Simulation summary

r2SCAN+rVV10//rev-vdW-DF2 predicts that N2H4 on the (321) surface of molybdenum precovered with 5.4 iodine atoms per nm² (1.11 nm² cell) (remark: the same calculation in rev-vdW-DF2 missed its lab check on clean surfaces) has an adsorption energy (negative if bound) of -1.41 eV and a change in adsorption energy from the clean surface (positive if weaker) of 0.65 eV. rev-vdW-DF2 gives the reaction SiH4* → SiH3* + H* on Si-terminated PtSi(011) (axes b < a < c) precovered with 17.7 Pt per nm² (1.58 nm² cell) (remark: the saddle has no imaginary mode on a rigid slab) a Si-H distance in the transition state (breaking bond) of 1.66 Å, a net Bader charge on the adsorbate in the transition state of 0.18 e and a zero-point correction to the forward barrier of -0.01 eV.